r2SCAN+rVV10 predicts that an O atom (bonded to Ru, and to Hf of the surface) of intact adsorbed RuO4 on hydroxylated monoclinic HfO2(-111), with 2.3 terminal OH, 2.3 bridging OH and 2.3 H2O per nm² (coverage 0.76 per nm²) (remark: a bond of the surface opens) has a r(O-Ru) of 1.81 Å, an adsorbate–surface O–Hf bond length of 2.19 Å and a height relative to the topmost heavy atom of the surface before adsorption of 0.2 Å.